{"compound": "PbZnS2", "space_group": "I-42d", "method": "PET-MAD-S 1.6 (machine-learned potential)", "energy of formation [eV/atom]": -0.71}